| Crystal | Space group | System | Functional | Remark | Result | measured |
|---|---|---|---|---|---|---|
| defect chalcopyrite zinc indium selenide | - | point defect Hg_{In} (site 1 of 2), substituted fraction x = 1/10 | DFT-PBEsol | - | calculated width of the largest electronic gap close to E_F 0.846 eV; calculated HOMO-LUMO gap 0.000 eV | undoped ZnIn2Se4 (defect chalcopyrite, I-4): band gap 1.82 eV (298 K) |
| ordered Zr₁.₅Ti₀.₅N | #38 | point defect Nᵢ⁰, 24-atom simulation cell, with respect to the elemental phases | RPBE | doubtful: it includes the strain energy of another functional's geometry | ΔE_f -2.88 eV | - |